{"formula": "MgAlB14 (magnesium aluminum boride)", "sg": "Imma", "xc": "DFT (r2SCAN)", "F_vib including zero-point energy at 50 K [meV atom⁻¹]": 117, "F_vib including zero-point energy at 100 K [meV atom⁻¹]": 117, "F_vib including zero-point energy at 200 K [meV atom⁻¹]": 114, "F_vib including zero-point energy at 298 K [meV atom⁻¹]": 108, "F_vib including zero-point energy at 600 K [meV atom⁻¹]": 64, "F_vib including zero-point energy at 1000 K [meV atom⁻¹]": -43}